| compound | symmetry | case | method | remark | result |
|---|---|---|---|---|---|
| amorphous SiO$_{2}$ with 4.1 OH per 100 Å² of surface | - | reaction O-H* + MoO2Cl2 → O-MoO2Cl* + HCl at a full inhibitor layer of 2,2,6,6-tetramethyl-3,5-heptanedione (enol) (bound by Hthd + OH* → C11H19O2* + H2O; 1.4 per nm²), 1.45 nm² slab cell, gas phase at 10 Pa | transition-state theory on optB88-vdW//r²SCAN+rVV10 | not checked against measurements; one patch of a glass that a learned potential made; the reference layer relaxed to a lower form; the slab has a lower form; with estimated vibrations | log10 of the net rate per site in s⁻¹, ignoring competing reactions (250 °C) -1.4; log10 of the net rate per site in s⁻¹, ignoring competing reactions (400 °C) -1.2; log10 of the net rate per site in s⁻¹, ignoring competing reactions (550 °C) -1.1 |
| clean α-Al$_{2}$O$_{3}$(0001) surface with an adsorbed Ir_4 cluster | - | lowest-energy structure found, unreacted with the surface | PBEsol | the same calculation in r2SCAN+rVV10 missed its lab check; the flat form isn't level | binding energy per atom against isolated adatoms (positive if bound) 2.78 eV; energy to detach one atom as an isolated adatom 4.13 eV; energy per atom relative to the bulk metal 3.08 eV; binding energy per atom against free atoms (positive if bound) 5.30 eV; energy to split into adsorbed clusters of 2 and 2 atoms 4.04 eV |
| wurtzite GaN with 33.3% Y on the cation sublattice | - | (0001) film, +1% biaxial strain, one Ga$_{32}$Y$_{16}$N$_{48}$ SQS, single-domain | r²SCAN+rVV10 | not checked against measurements | elastic constant C11 229 GPa; elastic constant C12 124 GPa; elastic constant C13 113 GPa; elastic constant C33 208 GPa; elastic constant C44 68 GPa |
| the gas-phase dissociative ionization e⁻ + MoCp(allyl)(CO) → MoCp(CO) + allyl⁺ + 2 e⁻ | - | - | ωB97M-V//ωB97X-D3(BJ) | not checked against measurements; a ground state's spin is unsure | thermochemical threshold energy at 0 K 11.43 eV |
| a-Ga-Zn-O (cation ratio Ga:Zn = 2:1) | - | Ga atom (neighbours O at 1.86, 1.86, 1.95 and 1.98 Å; nearest metal Ga at 2.81 Å; 1.9 Å from the defect) at an O vacancy (charge +1; the missing O was bonded to 3 Ga; nearest metals Ga at 1.8 Å, Ga at 1.9 Å, Ga at 2.7 Å, Ga at 3.4 Å and Zn at 3.4 Å) | HSE06 on r²SCAN geometries | not checked against measurements; a learned potential made the glass; this method's Ga and In couplings were 30 to 70% too small in two measured radicals; the isotropic part lacks core polarization; this form is never the stable one in HSE06 | isotropic ⁶⁹Ga hyperfine coupling 1093 MHz; principal ⁶⁹Ga hyperfine value (smallest in size) 1055 MHz; principal ⁶⁹Ga hyperfine value (middle in size) 1058 MHz; principal ⁶⁹Ga hyperfine value (largest in size) 1166 MHz |
| Ag (single atom) / free-standing pristine 1L 1H-MoS$_{2}$ | - | adatom at its adsorption site, supercell with 81 sheet atoms | HSE06+rVV10 on r²SCAN+rVV10 geometries | - | highest filled level relative to the vacuum (on the atom's side) -4.51 eV; lowest empty level relative to the vacuum (on the atom's side) -4.06 eV |
| gas-phase reaction Zr(NHEt)(NMe2)3 → ZrH(NMe2)3 + HN=CHMe | - | - | ωB97M(2)//PBE0-D3(BJ) | not checked against measurements | reaction enthalpy at 298 K 178.9 kJ/mol |
| Pca2_1 Hf$_{0.5}$Zr$_{0.5}$O$_{2}$:(Al,Ti) with 12.5% Al and 6.25% Ti on the cation sublattice and 3.12% charge-compensating V_O on the O sublattice | - | cell and ions relaxed to zero stress, single Hf$_{13}$Zr$_{13}$Al$_{4}$Ti$_{2}$O$_{62}$ SQS cell | r²SCAN+rVV10 | not checked against measurements; a more distorted form of the stress-free polar phase is lower | lattice constant a 5.244 Å; lattice constant b 4.972 Å; lattice constant c 5.059 Å |
| single Cu adatom on a 1-ML pseudomorphic Ta overlayer on Mo(110) | - | - | r²SCAN+rVV10 | the added element's arrangement is assumed | distance to the nearest Ta atom (at the easiest hop's saddle) 2.52 Å; height above the clean surface's outermost atom (at the easiest hop's saddle) 2.07 Å; Bader charge (at the easiest hop's saddle) -0.36 e; magnitude of its Hirshfeld spin moment (at the easiest hop's saddle) 0.00 μB |
| gas-phase oxidative addition Ru(PhEt) + NH3 → RuH(PhEt)(NH2) | - | PhEt: ethylbenzene | PBE0-D3(BJ)//ωB97X-D3(BJ) (ωB97X-V for some structures) | the same calculation in ωB97M-V missed its lab check on activation energies | activation enthalpy at 298 K (from separated reactants, singlet path) 12.5 kJ/mol |
| AlHF(ads) → AlF(ads) + H(ads) on NiAl(110) with mixed Al/Ni termination | - | - | optB88-vdW//rev-vdW-DF2 | the same calculation in rev-vdW-DF2 missed its lab check | activation barrier from the adsorbed reactant 0.07 eV |
| oxygen–neon neutral-atom pair in isolation | - | spin-polarized (unrestricted), lowest state found | scalar-relativistic CCSD(T) | unlike r2SCAN's | net number of unpaired spins (0.2 Å apart) 0.00; net number of unpaired spins (0.45 Å apart) 2 |
| clean bixbyite In$_{2}$O$_{3}$(111) surface | - | etch step HCl(g) → Cl (on 2 In) + H (on 1 O) (HCl splitting its H-Cl bond, starting over In and O), cell area 1.78 nm² | r²SCAN+rVV10 | charges from the smooth valence density | total Bader charge of the atoms that came from the gas (with the products adsorbed) -0.02 e |
| V_O near the a-HfO$_{2}$/a-InGa$_{3}$Zn$_{2}$O$_{8}$ interface | - | 0.7 Å into the amorphous InGa3Zn2O8 from interface 1, total charge +1, reaction: H in the O vacancy → the vacancy + H on a nearby anion | HISS + transition-state theory with a kT/h prefactor | one path at one site in one model; not checked against measurements | log10 of the zero-point-corrected forward rate per second (at 125 °C) 0.7; log10 of the zero-point-corrected forward rate per second (at 400 °C) 5.9; log10 of the zero-point-corrected reverse rate per second (at 125 °C) -1.5; log10 of the zero-point-corrected reverse rate per second (at 400 °C) 4.6 |
| Si | - | aluminum on a lattice site neighboring zinc on a lattice site (Al$_{Si}$–Zn$_{Si}$), charge 0, spin 1/2, about Cs symmetry, nucleus: Al with 3 Si at 2.40 to 2.41 Å and 1 Zn at 2.88 Å, part of the defect, 4.02 Å from the atom with the most spin | HSE06 | the cell is far too small for this state | quadrupole coupling eQVzz/h of ²⁷Al 28.7 MHz; field-gradient asymmetry η 0.09; net spin on the atom (in its Voronoi cell) 0.009 electrons; net s spin on the atom (in its PAW sphere) -0.001 electrons; net p spin on the atom (in its PAW sphere) 0.005 electrons; net d spin on the atom (in its PAW sphere) 0.001 electrons |
| Pt(111) with 0.9 F per nm² on its terrace | - | etch step *PtF4 + *F → PtF5(g) (the Pt is an adatom, and takes F from the terrace), 1.07 nm² cell | transition-state theory on rev-vdW-DF2//r²SCAN+rVV10 | not checked against measurements; its electronic state is in doubt; the products lie above the transition state | log10 of the rate constant of crossing the barrier in s⁻¹ (from the start of the path, 25 °C) -2.6; log10 of the rate constant of crossing the barrier in s⁻¹ (from the start of the path, 250 °C) 3.8; log10 of the rate constant of crossing the barrier in s⁻¹ (from the start of the path, 600 °C) 7.1 |
| Ba-doped antipolar orthorhombic Pbca ZrO$_{2}$ with 3.12% Ba on the cation sites and 1.56% charge-compensating O vacancies on the O sites | - | polar-phase (001) in-plane lattice, ε$_{∥}$ = -2%, this phase in its lowest-energy epitaxial orientation, single quasirandom Zr$_{31}$BaO$_{63}$ supercell | PBEsol | not checked against measurements | shortest edge of the pseudocubic cell 4.951 Å; middle edge of the pseudocubic cell 5.170 Å; longest edge of the pseudocubic cell 5.278 Å |
| the gas-phase reaction GaMe2(hmds) → GaMe2 + hmds | - | hmds: bis(trimethylsilyl)amido | a collision-limit estimate on ωB97M(2)//PBE0-D3(BJ) | not checked against measurements | log10 of an upper bound on the high-pressure rate constant in s⁻¹ (200 °C) -24.7; log10 of an upper bound on the high-pressure rate constant in s⁻¹ (300 °C) -16.8; log10 of an upper bound on the high-pressure rate constant in s⁻¹ (400 °C) -11.3 |
| β-Si$_{3}$N$_{4}$(0001) with surface densities of 6.0 nm⁻² for NH$_{2}$ and 6.0 nm⁻² for NH | - | band of the antisymmetric N-H stretch of NH2 bonded to Si (one mode per cell) at the reacting site before the step N-MoF5* + NH3 → N-MoF4(NH2)* + HF (earlier: MoF6 binds at N-H and loses F as HF; one surface proton had also moved), 1.5 nm² surface cell | rev-vdW-DF2 | not checked against measurements | infrared intensity (per cell, field normal to the surface) 0.7 km/mol |
| the reactant complex of the gas-phase reaction Ru(C6H6) + Si(NH2)4 → RuH(NHSi(NH2)3)(C6H6) | - | triplet; second reactant: a molecular model of an amino group; surface modeled: silicon nitride | PW6B95-D3(BJ)//ωB97X-D3(BJ) (ωB97X-V for some structures) | not checked against measurements | enthalpy at 298 K relative to the separated reactants -105.6 kJ/mol |
| wurtzite GaN | P63mc | Sn on Ga's site next to a vacancy of Ga, in the lowest form on its migration path | r2SCAN | a rival form or path lies close; not checked against measurements | relaxation volume (charge -2, Fermi level at the valence band top) 8.8 Å³; relaxation volume (charge -2, Fermi level at the conduction band bottom) -2.6 Å³ |
| one F atom replacing one O atom in amorphous In-Ga-Zn oxide (In:Ga:Zn atomic ratio 1:3:2) | - | for E$_{F}$ at the conduction band minimum and ½F$_{2}$ and ½O$_{2}$ reservoirs, at the oxygen site formerly bound to gallium at 1.85, 1.87 and 1.89 Å | HSE06 | a learned potential made the glass; not checked against measurements; one site in one model; the ion has left its site, so it's more like an interstitial near a neutral vacancy | formation energy (charge -1) 1.10 eV |
| short-circuited Pt(001)/PbTiO$_{3}$(001)/Pt(001) capacitor with a tetragonal P4mm film | - | 17 cation planes thick, ending in TiO2, fcc Pt strained to fit the film, abrupt single-domain model, with Hf in place of all the outermost cations at its top interface, polarized toward the top interface, planes counted from the interface that the polarization points away from | r²SCAN+rVV10 | not checked against measurements | out-of-plane polar cation-anion offset in cation plane 7 0.38 Å; out-of-plane polar cation-anion offset in cation plane 8 0.54 Å; out-of-plane polar cation-anion offset in cation plane 9 0.38 Å; out-of-plane polar cation-anion offset in cation plane 10 0.54 Å; out-of-plane polar cation-anion offset in cation plane 11 0.38 Å; out-of-plane polar cation-anion offset in cation plane 12 0.54 Å |
| Nb | Im$\bar{3}$m | hydrogen interstitial migration, without tunneling correction | PBEsol + harmonic transition-state theory on rescaled r²SCAN geometries and vibrations | the same calculation in r2SCAN missed its lab check on activation energies; rough, as the barrier is comparable to kT | log10 of the diffusivity in m²/s (100 °C) -8.6; log10 of the diffusivity in m²/s (400 °C) -7.7; log10 of the diffusivity in m²/s (800 °C) -7.3; activation energy of diffusion (Arrhenius slope at 400 °C) 0.14 eV; log10 of the diffusion prefactor D0 in m²/s (400 °C) -6.7 |
| 4H-SiC | - | vanadium substituting for silicon neighboring a hydrogen interstitial, 4H polytype, charge 0, Cs symmetry, local vibrational mode: the 3rd highest of 3, in a phonon gap | r2SCAN | - | share of the mode's kinetic energy (on the defect's H) 0.35; share of the mode's kinetic energy (on a nearby Si) 0.08; angle of the motion from the c axis (for the defect's H) 89 degrees |
| the reaction Ru(MeCp)2(g) + 5 H2(g) → Ru(s) + 6 C2H4(g) | - | - | optB88-vdW//rev-vdW-DF2 | this method missed its lab check, putting depositions too far uphill | electronic reaction energy 1.01 eV; reaction free energy with each gas at 1 bar (200 °C) 0.62 eV; reaction free energy with each gas at 1 bar (300 °C) 0.41 eV; reaction free energy with each gas at 1 bar (400 °C) 0.23 eV |
| borophosphosilicate glass with three B and two P to 14 Si (modelled as Si28B6P4O75) | - | reaction P=O + HF → P(F)-OH of one molecule with one P=O bond, at one 1.46 Å bond picked for a low transition state and for a low product, with the attacked P bonded to 4 O, and the double bond's O to 1 P, with the molecule beside it, before it reacts | r²SCAN+rVV10 | the glass is a bond-switching model | distance from the attacked P to the double bond's O 1.46 Å; distance from the attacked P to the molecule's F 2.87 Å; distance from the molecule's F to the transferred H 1.00 Å; distance from the double bond's O to the transferred H 2.29 Å |
| gas-phase dissociation BCl2(OSiMe3) → BCl(OSiMe3) + Cl | - | - | B2GP-PLYP-D3(BJ)//ωB97X-D3(BJ) | not checked against measurements | bond dissociation energy at 0 K 5.08 eV |
| solution-phase reaction H$_{2}$O + Ge(OH)(GeH$_{3}$)$_{3}$ → GeH$_{4}$ + Ge(OH)$_{2}$(GeH$_{3}$)$_{2}$ (solvent: water) | - | 1 M undissociated species in pure water, implicit solvent only | PBE0-D3(BJ)/SMD//B3LYP-D4 | checked against only a few measurements | Gibbs energy of reaction at 25 °C 0.5 kJ/mol |
| LaScO$_{3}$ crystallized in a perovskite lattice | - | (110) epitaxial film at a biaxial misfit strain of 0%, P$\bar{1}$ phase, pseudocubic axes chosen so that a ≤ b | PBEsol | the same calculation in PBEsol on the r2SCAN+rVV10 structure missed its lab check | optical permittivity along a 4.97; optical permittivity along b 5.14; optical permittivity along c 5.14 |
| loss of O⁻ from WO$_{2}$(OH) on gas-phase electron attachment to leave neutral WO(OH) | - | - | r²SCAN-D4//ωB97X-D3(BJ) | not checked against measurements | thermochemical threshold energy at 0 K 5.93 eV |
| a-In-Zn-O (cation ratio In:Zn = 5:1) | - | O atom (neighbours In at 2.14 Å (which has 5 O), In at 2.18 Å (5 O), In at 2.28 Å (6 O), In at 2.33 Å (6 O); 2.43 Å from the defect) at interstitial H (charge -1; as H on metal; nearest metals In at 1.9 Å, In at 1.9 Å, In at 2.1 Å, In at 3.0 Å and In at 3.2 Å) | r2SCAN | such values missed their lab check; a learned potential made the glass; usually not the lowest form at this charge | quadrupole coupling C_Q of ¹⁷O 2.43 MHz; field-gradient asymmetry η 0.32 |